Calculated properties

With a mean-field microkinetic model on optB88-vdW//rev-vdW-DF2 (worse than guessing on published processes), we obtain for thermal ALD of Ni on Ni(111) from Ni(acac)2, then O3 (doses: 10 Pa for 2 s then 100 Pa for 10 s, with 5 s purges, acac: acetylacetonate) (remark: this model missed its lab check; the growth of metal is probably false, as such processes give oxides; the model has no sink for the precursor's carbon, so any that stays limits growth; no sign that the precursor is stable; saturation is unsure, as dense layers rebuild the surface) a highest temperature of the ALD window (scanned from 50 to 400 °C) of 400 °C.